Computed values

Crystal, Case, Method, Remark, Preferred charge state in the p-type limit (Fermi level at the InP VBM) [e], Stable charge q at the InP conduction-band edge Fermi level position [e]
vacancy on the P site near the interface of HfO2 and In-terminated InP (001), "2.0 Å into the InP from interface 2, the lower cation-terminated (001) face of InP against HfO2, at a site bonded to 4 In", TASK, one site in one model; shallow levels aren't counted; the defect moves or rebonds away from this site; includes a wider rearrangement of the stack, 3, -3
vacancy on the P site near the interface of Al2O3 and In-terminated InP (001), "4.9 Å into the InP from interface 2, the lower cation-terminated (001) face of InP against Al2O3, at a site bonded to 4 In", r2SCAN, one site in one model; shallow levels aren't counted, 3, -1